Calculated properties

SrFeGe (P2_1/m, no. 11) by r²SCAN => theoretical E_g 0.00 eV
LiCd4As3 (Imm2, no. 44) by r²SCAN => E_form -0.23 eV per atom